First-principles data

| crystal | space group | method | result |
|---|---|---|---|
| Cs₂ZrI₅Br | I4mm, No. 107 | r2SCAN+rVV10 | mean Bader charge (Cs) 0.84 e; mean Bader charge (Zr) 2.09 e; mean Bader charge (I) -0.62 e; mean Bader charge (Br) -0.66 e |
| LaMgNi₁₀ | Pmmm, No. 47 | r2SCAN meta-GGA | mean Bader charge (La) 1.45 e; mean Bader charge (Mg) 1.63 e; mean Bader charge (Ni) -0.31 e |
| RhIrZn₄Ge₂ | P-6m2, No. 187 | r2SCAN meta-GGA | mean Bader charge (Rh) -0.94 e; mean Bader charge (Ir) -1.29 e; mean Bader charge (Zn) 0.42 e; mean Bader charge (Ge) 0.27 e |
| Ca₃ScGa₄ | P4/mmm, No. 123 | r2SCAN meta-GGA | mean Bader charge (Ca) 1.29 e; mean Bader charge (Sc) 1.41 e; mean Bader charge (Ga) -1.32 e |
| AgBi₂Se₄ | C2/m, No. 12 | r2SCAN+rVV10 | mean Bader charge (Ag) 0.42 e; mean Bader charge (Bi) 1.09 e; mean Bader charge (Se) -0.65 e |
| Sc₂IrGe | P2₁/m, No. 11 | r2SCAN meta-GGA | mean Bader charge (Sc) 1.58 e; mean Bader charge (Ir) -2.06 e; mean Bader charge (Ge) -1.09 e |
| Y₃MnB₇ | Cmcm, No. 63 | r2SCAN meta-GGA | mean Bader charge (Y) 1.63 e; mean Bader charge (Mn) 0.63 e; mean Bader charge (B) -0.79 e |
| TiS | I4₁md, No. 109 | r2SCAN meta-GGA | mean Bader charge (Ti) 1.37 e; mean Bader charge (S) -1.37 e |
| RbV2Br6 | C2/m | r2SCAN+U+rVV10 | mean Bader charge (Rb) 0.87 e; mean Bader charge (V) 1.51 e; mean Bader charge (Br) -0.65 e |
| Y₆As₃P₂Te | C2/m, No. 12 | r2SCAN meta-GGA | mean Bader charge (Y) 1.82 e; mean Bader charge (As) -1.87 e; mean Bader charge (P) -1.94 e; mean Bader charge (Te) -1.40 e |
| FrBiMnCl₆ | P312, No. 149 | r2SCAN+U+rVV10 | mean Bader charge (Fr) 0.91 e; mean Bader charge (Bi) 1.77 e; mean Bader charge (Mn) 1.46 e; mean Bader charge (Cl) -0.69 e |
| CsKNi(CN)₄ | C2/c, No. 15 | r2SCAN meta-GGA | mean Bader charge (Cs) 0.91 e; mean Bader charge (K) 0.89 e; mean Bader charge (Ni) 0.77 e; mean Bader charge (C) 0.82 e; mean Bader charge (N) -1.46 e |
| Ra₂LaCu₂CoO₇ | Pmmm, No. 47 | r2SCAN+U | mean Bader charge (Ra) 1.60 e; mean Bader charge (La) 2.12 e; mean Bader charge (Cu) 1.09 e; mean Bader charge (Co) 1.32 e; mean Bader charge (O) -1.26 e |
| AgInGaBi | F-43m, No. 216 | r2SCAN meta-GGA | mean Bader charge (Ag) -0.15 e; mean Bader charge (In) 0.24 e; mean Bader charge (Ga) -0.01 e; mean Bader charge (Bi) -0.08 e |
| Cs₂RbHgH₅ | I4/mcm, No. 140 | r2SCAN meta-GGA | mean Bader charge (Cs) 0.77 e; mean Bader charge (Rb) 0.84 e; mean Bader charge (Hg) 0.06 e; mean Bader charge (H) -0.49 e |
| KRhP4O12 | C2/m | r2SCAN meta-GGA | mean Bader charge (K) 0.91 e; mean Bader charge (Rh) 1.57 e; mean Bader charge (P) 3.87 e; mean Bader charge (O) -1.50 e |
| SrNiAgGe2 | I-4m2 | r2SCAN meta-GGA | mean Bader charge (Sr) 1.39 e; mean Bader charge (Ni) -0.21 e; mean Bader charge (Ag) -0.35 e; mean Bader charge (Ge) -0.41 e |
| Sr₃(SH)₄S | P-3m1, No. 164 | r2SCAN+rVV10 | mean Bader charge (Sr) 1.56 e; mean Bader charge (H) -0.01 e; mean Bader charge (S) -0.93 e |
| TiIBr₂ | Amm2, No. 38 | r2SCAN+U+rVV10 | mean Bader charge (Ti) 1.72 e; mean Bader charge (I) -0.51 e; mean Bader charge (Br) -0.61 e |
| Mg₃Ag₂Zn₉ | Immm, No. 71 | r2SCAN meta-GGA | mean Bader charge (Mg) 1.56 e; mean Bader charge (Ag) -0.64 e; mean Bader charge (Zn) -0.38 e |
| BaMn₂Ga₉ | P6/mmm, No. 191 | r2SCAN meta-GGA | mean Bader charge (Ba) 1.25 e; mean Bader charge (Mn) 0.00 e; mean Bader charge (Ga) -0.14 e |
| K₂Tl₂Te₂Se | C2/m, No. 12 | r2SCAN+rVV10 | mean Bader charge (K) 0.81 e; mean Bader charge (Tl) 0.42 e; mean Bader charge (Te) -0.79 e; mean Bader charge (Se) -0.89 e |
| Cs4Au7Sn2 | R-3m | r2SCAN meta-GGA | mean Bader charge (Cs) 0.76 e; mean Bader charge (Au) -0.53 e; mean Bader charge (Sn) 0.32 e |
| CrFeRuSi | F-43m | r2SCAN meta-GGA | mean Bader charge (Cr) 0.88 e; mean Bader charge (Fe) -0.17 e; mean Bader charge (Ru) -0.99 e; mean Bader charge (Si) 0.28 e |
| TiW | Fd-3m | r2SCAN meta-GGA | mean Bader charge (Ti) 1.12 e; mean Bader charge (W) -1.12 e |
| RbNa₂B₆O₁₀Br | Pnma, No. 62 | r2SCAN meta-GGA | mean Bader charge (Rb) 0.88 e; mean Bader charge (Na) 0.90 e; mean Bader charge (B) 2.43 e; mean Bader charge (O) -1.64 e; mean Bader charge (Br) -0.84 e |
| FrTl₂IF₂ | P2₁/m, No. 11 | r2SCAN+rVV10 | mean Bader charge (Fr) 0.87 e; mean Bader charge (Tl) 0.72 e; mean Bader charge (I) -0.67 e; mean Bader charge (F) -0.82 e |
| Y6PdBr10 | P-1 | r2SCAN+rVV10 | mean Bader charge (Y) 1.81 e; mean Bader charge (Pd) -3.11 e; mean Bader charge (Br) -0.77 e |
| Ag5AuZn2 | Pbam | r2SCAN meta-GGA | mean Bader charge (Ag) -0.05 e; mean Bader charge (Au) -0.56 e; mean Bader charge (Zn) 0.40 e |
| CuC₃N₃H₄Cl | P-1, No. 2 | r2SCAN+rVV10 | mean Bader charge (Cu) 0.71 e; mean Bader charge (C) 0.82 e; mean Bader charge (N) -1.00 e; mean Bader charge (H) 0.14 e; mean Bader charge (Cl) -0.72 e |
| WRuIr₂ | Cmcm, No. 63 | r2SCAN meta-GGA | mean Bader charge (W) 1.23 e; mean Bader charge (Ru) -0.02 e; mean Bader charge (Ir) -0.60 e |
| Zr₃NiIr₂ZnIn₂ | Amm2, No. 38 | r2SCAN meta-GGA | mean Bader charge (Zr) 1.65 e; mean Bader charge (Ni) -0.85 e; mean Bader charge (Ir) -1.93 e; mean Bader charge (Zn) -0.14 e; mean Bader charge (In) -0.04 e |